{"compound": "1,3-dimethylimidazol-2-ylidene adsorbed on bare Co(0001)", "system": "coverage 1.19 per nm², intact", "method": "r²SCAN+rVV10", "shortest C-Co bond length between adsorbate and surface [Å]": 1.96, "maximum adsorption-induced C–H bond length change [Å]": 0.017, "maximum adsorption-induced C–N bond length change [Å]": 0.012}